BaCuInSn in R3m by r2SCAN => crystallographic density D$_{x}$ 6.250 g/cc, mean nearest-neighbor separation 2.892 Å, a-axis length 4.517 Å, length of lattice vector c 19.59 Å, mean bond length between the Cu site and its 6 nearest neighbours 2.737 Å
BaLaNi$_{2}$Sb$_{2}$ in P$\bar{3}$m1 by LDA (VWN) => average DOS within approximately ±0.2 eV of the Fermi level 0.644 states/eV per atom
PtSBr$_{2}$ in P2$_{1}$/m, (100) in-plane biaxial strain of +1% by r2SCAN+rVV10 (remark: without LO-TO splitting) => highest-frequency Γ mode without LO–TO splitting 390 cm⁻¹
Sc$_{6}$Ag$_{4}$AlIn in I4/mmm by r2SCAN => volume 20.3 Å³/atom
InCuSnS$_{3}$ in P2$_{1}$/m by HSE06 => calculated direct gap E$_{g}$,dir 1.622 eV, m$_{h}$* (harmonic average over directions) 0.566 m₀
Li$_{3}$SbSe$_{4}$ in P$\bar{4}$3m by PET-OMat-S (machine-learned potential) => volume 32.8 Å³/atom
ScHfRuCu in F$\bar{4}$3m by MACE-MPA-0 (machine-learned potential) => volume 17.0 Å³/atom
Ag$_{2}$TeI$_{6}$ in R$\bar{3}$ by r2SCAN+D3(BJ) => softest optical mode frequency at q = 0 (negative if unstable) 21.61 cm⁻¹
Bi$_{4}$O$_{7}$ in P$\bar{1}$, (001) in-plane biaxial strain of -2% by r2SCAN => softest optical mode frequency at q = 0 (negative if unstable) 53.54 cm⁻¹, average high-frequency dielectric constant 6.157, orientationally averaged refractive index in the long-wavelength limit 2.481
antiperovskite Ca$_{3}$SnO by LDA => formation energy per atom -1.87 eV/atom
Ta$_{2}$SiC in P6$_{3}$/mmc by r2SCAN => volume 13.7 Å³/atom
LaTiPt$_{2}$Ge$_{2}$ in P$\bar{3}$m1, at the lattice parameters of LaScPt$_{2}$Ge$_{2}$ by PBEsol => average DOS within approximately ±0.2 eV of the Fermi level 0.670 states/eV per atom, isotropically averaged Drude plasma energy 3.321 eV, basal-plane Drude plasma energy ħω_p 3.176 eV, c-axis unscreened plasma energy 3.595 eV, direction-averaged resistivity scaling figure of merit (ρ$_{0λ}$) 19.65 10⁻¹⁶ Ω m², in-plane ρλ product 23.65 10⁻¹⁶ Ω m²
ScPt$_{2}$Si$_{2}$ in C2/m by PBEsol (remark: without LO-TO splitting) => highest-frequency Γ mode without LO–TO splitting 468 cm⁻¹
MnIr$_{3}$ in P4/mmm, (110) in-plane biaxial strain of +1.5% by PBEsol (remark: not the ground state) => a-axis length 3.786 Å, length of lattice vector c 3.833 Å, crystallographic density D$_{x}$ 19.09 g/cc, mean nearest-neighbor separation 2.648 Å, minimum first-shell coordination distance d$_{min}$ of Mn 2.648 Å, longest Mn–neighbour distance in the first coordination sphere 2.706 Å
K$_{3}$OI in Pm$\bar{3}$m by HSE06 => formation energy per atom -1.30 eV/atom
Au4CuGa in Cmmm by optB86b-vdW (remark: doubtful: it includes the strain energy of another functional's geometry) => formation energy per atom -0.09 eV/atom
Hg2AsI2 in P-1 by vdW-DF3-opt1 => calculated direct gap E$_{g}$,dir 1.613 eV
In$_{2}$SnSTe$_{2}$ in P3m1 by rev-vdW-DF2 (remark: without LO-TO splitting) => highest-frequency Γ mode without LO–TO splitting 166 cm⁻¹
AgAl in Cmcm by r2SCAN => average DOS within approximately ±0.2 eV of the Fermi level 0.231 states/eV per atom, isotropically averaged Drude plasma energy 7.745 eV, direction-averaged resistivity scaling figure of merit (ρ$_{0λ}$) 10.56 10⁻¹⁶ Ω m²
TaMoVCrC$_{2}$ in P4mm, +2% strain applied along the [110] axis by PBEsol => volume 11.4 Å³/atom
strontium aluminum tantalate (Sr$_{2}$AlTaO$_{6}$) in P4/mmm by PBEsol => G$_{VRH}$ 118.5 GPa, Young's modulus (Voigt–Reuss–Hill average) 291.8 GPa, ν$_{VRH}$ 0.232, polycrystalline P-wave velocity 7.156 km/s, shear sound speed (polycrystalline) 4.228 km/s
Ta$_{2}$AgCu in P4mm by HSE06 (remark: doubtful: it includes the strain energy of another functional's geometry) => formation energy per atom 0.27 eV/atom
HfZrMoCu in F$\bar{4}$3m by PET-OMat-S (machine-learned potential) => G$_{VRH}$ 56.40 GPa, Young's modulus (Voigt–Reuss–Hill average) 148.9 GPa, elastic stiffness coefficient c$_{11}$ 198.2 GPa, elastic stiffness coefficient c$_{12}$ 107.6 GPa, elastic stiffness coefficient c$_{44}$ 65.32 GPa, ν$_{VRH}$ 0.320
LaRh$_{2}$Li$_{4}$ in I4/mmm by PBEsol (remark: doubtful: the cell is unstable against strain in DFT) => elastic stiffness coefficient c$_{11}$ 43.46 GPa, elastic stiffness coefficient c$_{12}$ 80.22 GPa, elastic stiffness coefficient c$_{13}$ 51.89 GPa, elastic stiffness coefficient c$_{33}$ 122.8 GPa, elastic stiffness coefficient c$_{44}$ -6.53 GPa